ZnMnO₃ in I4/mcm | PBE (remark: doubtful: it includes the strain energy of another functional's geometry) | formation energy per atom -1.35 eV atom⁻¹